First-principles data

Q: What does DFT-r2SCAN give for Pb3CdS4 (Imma, #74)?
A: The density is 7.079 g/cm³, the mean distance to the nearest neighbour is 2.765 Å, the lattice constant a is 5.913 Å, the lattice constant b is 5.916 Å and the lattice constant c is 23.13 Å.

Q: What does DFT-r2SCAN give for Tl2AuI3Br2 (P-1, #2)?
A: The density is 6.307 g/cm³, the mean distance to the nearest neighbour is 2.855 Å, the lattice constant a is 6.887 Å, the lattice constant b is 7.138 Å, the lattice constant c is 7.580 Å and the mean distance from the Tl site to its 8 nearest neighbours is 3.611 Å.

Task: estimate the DFT-r2SCAN result for Ba2RuMgN (P4/mmm, #123).
Answer: density 5.194 g/cm³, mean distance to the nearest neighbour 2.643 Å, lattice constant a 5.882 Å, lattice constant c 3.826 Å and mean distance from the Mg site to its 22 nearest neighbours 4.045 Å

Task: estimate the DFT-r2SCAN result for LuAl2Ga6 (P6/mmm, #191).
Answer: density 6.739 g/cm³, mean distance to the nearest neighbour 2.673 Å, lattice constant a 7.837 Å, lattice constant c 2.999 Å and mean distance from the Lu site to its 14 nearest neighbours 3.047 Å

Task: estimate the DFT-HSE06 result for CuAg2NbS3Te (Cm) (Cm order with 50% unlike pairs).
Answer: density 4.585 g/cm³, mean distance to the nearest neighbour 2.410 Å, lattice constant a 14.33 Å, lattice constant b 8.512 Å, lattice constant c 8.264 Å and β of the conventional cell 121.1 °

Q: What does DFT-r2SCAN give for Ag2CuAu2 (I4mm, #107)?
A: The density is 13.78 g/cm³, the mean distance to the nearest neighbour is 2.752 Å, the lattice constant a is 2.862 Å, the lattice constant c is 19.81 Å and the mean distance from the Au site to its first shell of neighbours is 2.975 Å.

Q: What does DFT-r2SCAN give for Au4MnS4 (I-42m, #121)?
A: The density is 8.421 g/cm³, the mean distance to the nearest neighbour is 2.475 Å, the lattice constant a is 5.765 Å, the lattice constant c is 11.52 Å and the mean distance from the S site to its 5 nearest neighbours is 2.497 Å.

Q: What does DFT-r2SCAN give for VRu7 (P-6m2, #187)?
A: The density is 11.71 g/cm³, the mean distance to the nearest neighbour is 2.634 Å, the lattice constant a is 5.392 Å, the lattice constant c is 4.272 Å and the mean distance from the Ru site to its 12 nearest neighbours is 2.670 Å.

Task: estimate the DFT-r2SCAN result for HfNi5 (Cmmm, #65).
Answer: density 10.98 g/cm³, mean distance to the nearest neighbour 2.490 Å, lattice constant a 3.646 Å, lattice constant b 10.71 Å, lattice constant c 3.654 Å and mean distance from the Ni site to its 12 nearest neighbours 2.556 Å

Task: estimate the DFT-r2SCAN result for InSbTe2 (Imma).
Answer: density 6.528 g/cm³, mean distance to the nearest neighbour 3.136 Å, lattice constant a 8.881 Å, lattice constant b 12.65 Å and lattice constant c 8.910 Å

Q: What does DFT-PBEsol give for ordered Mg0.5Hg0.5S (P3m1, #156)?
A: The density is 5.000 g/cm³, the mean distance to the nearest neighbour is 2.479 Å, the lattice constant a is 4.098 Å, the lattice constant c is 6.598 Å and the mean distance from the Hg site to its 4 nearest neighbours is 2.537 Å.

Task: estimate the DFT-r2SCAN result for Cu2Ag (I4/mmm, #139).
Answer: density 9.661 g/cm³, mean distance to the nearest neighbour 2.555 Å, lattice constant a 2.772 Å, lattice constant c 10.51 Å and shortest distance from Ag to another atom 2.709 Å

Q: What does DFT-r2SCAN give for Cd4MgS3Te2 (Cm, #8)?
A: The density is 4.791 g/cm³, the mean distance to the nearest neighbour is 2.574 Å, the lattice constant a is 14.36 Å, the lattice constant b is 4.340 Å, the lattice constant c is 10.60 Å and the β of the conventional cell is 120.0 °.

Q: What does DFT-r2SCAN give for MnFe3Co2Pt4 (Pmm2, #25)?
A: The density is 13.66 g/cm³, the mean distance to the nearest neighbour is 2.596 Å, the lattice constant a is 2.713 Å, the lattice constant b is 3.741 Å, the lattice constant c is 13.42 Å and the mean distance from the Pt site to its 12 nearest neighbours is 2.695 Å.

Task: estimate the DFT-r2SCAN result for Ca2RuNbO6 (C2/m).
Answer: density 5.168 g/cm³, mean distance to the nearest neighbour 2.059 Å, lattice constant a 9.513 Å, lattice constant b 5.512 Å, lattice constant c 5.587 Å and β of the conventional cell 125.7 °

Q: What does DFT-PBEsol give for AgBiSiSe4 (C2, #5) (atomic ordering with C2 symmetry)?
A: The density is 5.924 g/cm³, the mean distance to the nearest neighbour is 2.397 Å, the lattice constant a is 9.002 Å, the lattice constant b is 11.26 Å, the lattice constant c is 11.25 Å and the β of the conventional cell is 102.8 °.

Task: estimate the DFT-PBEsol result for CoPt4Ge3 (I4/mmm, #139).
Answer: density 14.79 g/cm³, mean distance to the nearest neighbour 2.586 Å, lattice constant a 4.641 Å, lattice constant c 11.02 Å and mean distance from the Ge site to its 12 nearest neighbours 2.830 Å

Task: estimate the r2SCAN+rVV10 result for K2Sc2Bi2S (I4/mmm).
Answer: density 4.742 g/cm³, mean distance to the nearest neighbour 2.874 Å, lattice constant a 4.933 Å, lattice constant c 17.79 Å and mean distance from the K site to its 5 nearest neighbours 3.590 Å

Task: estimate the DFT-r2SCAN result for SrAg2Pd (Cmcm, #63).
Answer: density 7.713 g/cm³, mean distance to the nearest neighbour 2.822 Å, lattice constant a 4.542 Å, lattice constant b 10.31 Å, lattice constant c 7.535 Å and mean distance from the Ag site to its 6 nearest neighbours 2.925 Å

Q: What does DFT-PBEsol give for SrBaHfVO6 (F-43m, #216) (collinear AFM, moments changing sign from one (001) plane to the next)?
A: The density is 7.199 g/cm³ and the mean distance to the nearest neighbour is 2.119 Å.

Q: What does DFT-r2SCAN give for TiRu4Al3 (Cmmm)?
A: The density is 8.153 g/cm³, the mean distance to the nearest neighbour is 2.591 Å, the lattice constant a is 6.010 Å, the lattice constant b is 12.02 Å and the lattice constant c is 6.013 Å.

Task: estimate the r2SCAN+D3(BJ) result for CuInBr4 (C2/m, #12).
Answer: density 5.157 g/cm³, mean distance to the nearest neighbour 2.654 Å, lattice constant a 12.65 Å, lattice constant b 3.879 Å, lattice constant c 6.637 Å and β of the conventional cell 100.2 °

Task: estimate the r2SCAN+rVV10 result for W2TiTe6 (P-6m2).
Answer: density 7.982 g/cm³, mean distance to the nearest neighbour 2.740 Å, lattice constant a 3.600 Å, lattice constant c 21.89 Å and mean distance from the Te site to its 3 nearest neighbours 2.740 Å

Q: What does DFT-r2SCAN give for Zr3TaGe2 (P-3m1, #164)?
A: The density is 8.792 g/cm³, the mean distance to the nearest neighbour is 2.797 Å, the lattice constant a is 4.785 Å, the lattice constant c is 5.715 Å and the mean distance from the Ge site to its 11 nearest neighbours is 2.973 Å.